Computed values

a shorted capacitor of wurtzite Al0.67Sc0.33N (0001) between Ti-ended TiN(111) electrodes, 8 cation planes thick, ordered alloy with zigzag chains of the rarer cation, rock-salt TiN strained to fit the film, abrupt single-domain model, polarized from bottom to top, with one added H atom in the layer of cation plane 4 from the bottom, one per 55 Å², neutral cell / PBEsol with a finer k-mesh on r²SCAN+rVV10 geometries (remark: not checked against measurements; the electrode is strained by up to 5.6%) / incorporation energy of the added H relative to H2 at 0 K, uncorrected 1.15 eV